Simulation summary

compound  symmetry  case  method  remark  result
zircon-type ZrSiO4  -  P–N defect pair (P_Si–N_O), charge -1, spin 1/2, about C1 symmetry  DD-PBE0 on HSE06 geometries  this charge is never the stable one  net spin on all the N atoms 0.00 electrons; net spin on all the O atoms 0.22 electrons; net spin on all the P atoms 0.01 electrons; net spin on all the Si atoms 0.02 electrons; net spin on all the Zr atoms 0.76 electrons
beta-Si3N4  P63/m  P on Si's site next to Ti on Si's site, charge 0, spin 1/2, about C1 symmetry  r²SCAN on HSE06 geometries  -  net spin on all the N atoms 0.12 electrons; net spin on all the P atoms 0.01 electrons; net spin on all the Si atoms 0.08 electrons; net spin on all the Ti atoms 0.79 electrons
quartz (SiO2)  P3_221, no. 154  Na–N defect pair (Na_i–N_O), charge -1, spin 1/2, about C1 symmetry  PBEsol on HSE06 geometries  this charge is never the stable one  net spin on all the N atoms 0.00 electrons; net spin on all the Na atoms 0.12 electrons; net spin on all the O atoms 0.43 electrons; net spin on all the Si atoms 0.44 electrons
cubic Y2O3  -  N–N defect pair (N_O–N_O), charge -1, spin 1/2, about C2 symmetry  PBEsol on HSE06 geometries  this charge is never the stable one  net spin on all the N atoms 0.87 electrons; net spin on all the O atoms 0.08 electrons; net spin on all the Y atoms 0.04 electrons